| Formula | System | Functional | Remark | ν_0(300 °C) [s⁻¹] |
|---|---|---|---|---|
| inward diffusion of S at the W(110) surface | 1.8 S atoms/nm², from its most stable site on the surface to that 2.15 to 4.3 Å deep | rev-vdW-DF2 | not checked against measurements; the highest saddle was missed, so the barrier is only a lower bound; rough, as the saddle is mainly a motion of other atoms; the saddle leads to a state with a displaced host atom | 2.7e+12 |